First-principles data

Crystal, Case, Method, Remark, "Guest harm. vib. freq. (highest, glass fixed) [1/cm]", 2nd highest harmonic vibrational wavenumber of the guest in the rigid glass [1/cm]
amorphous SiBCN network in which 8% of the atoms are hydrogen (simulation cell Si28B24N54C8H10), "one Kr atom, at rest in the lowest-energy site of one cell, centered 2.92 Å from the nearest atom of the pristine glass, shortest contact Kr–H 2.93 Å", r2SCAN+rVV10, the glass is a bond-switching model, 30, 30
CH2-bridged OSG (SiCOH) with CH2 at 25% of the bridging sites (modeled as Si32C16O48H32), "one Ar atom, at rest in the lowest-energy site of one cell, centered 2.85 Å from the nearest atom of the pristine glass, shortest contact Ar–H 2.88 Å", r2SCAN+rVV10, the glass is a bond-switching model, 70, 40